{"compound": "Co2NiCu", "space_group": "C2/m", "method": "PET-OMat-S (machine-learned potential)", "mixing enthalpy with respect to R-3m Ni3Cu and R-3m Co3Cu [meV atom⁻¹]": 22.26}